DFT results

When the protolytic elimination of HCl from W(OH)2Cl4 + H2O to form W(OH)3Cl3 in the gas phase is calculated with ωB97X-D3(BJ), the W-O distance (new bond in the first product) is 1.85 Å, the W-O Mayer bond order (new bond in the first product) is 1.23, the Hirshfeld charge on the W in the first product is 0.75 e, the H-Cl distance (new bond in the second product) is 1.28 Å and the H-Cl Mayer bond order (new bond in the second product) is 0.99. When the wet-etch scission of the Si-O bond in the silicon oxynitride cluster Si(NH<sub>2</sub>)<sub>2</sub>(OH)-OSiH<sub>3</sub> by HF plus HCl (3 further explicit waters, etchant at 1 mol/L, its parts already together, associative path) is calculated with PBE0-D3(BJ)/SMD//B3LYP-D4 (remark: this method missed its lab check; probably overstates the barrier, as another protonated group would leave first; another path, with a much lower barrier, may be taken instead), the Gibbs energy barrier at 25 °C (largest rise from the reactants or any minimum reached first) is 35.6 kJ/mol and the log10 of the Eyring rate per bond in s⁻¹ (25 °C, 1 mol/L of preassociated etchant) is 6.6. When the reaction I(g) → I(surface) on hexagonal 4H-SiC(11-20), initially bare, with I adsorbed at 3.7 per nm² (1.07 nm² cell) is calculated with RPBE//r2SCAN+rVV10 (remark: r2SCAN+rVV10 missed its lab check on metals), the mean reaction energy (from zero up to this coverage) is -1.94 eV. We ran r2SCAN-D4//ωB97X-D3(BJ) on the gas-phase dissociative ionization e⁻ + YCl3(PMe3) → YCl2(PMe3) + Cl⁺ + 2 e⁻ (remark: not checked against measurements) and found that its thermochemical threshold energy at 0 K is 18.78 eV.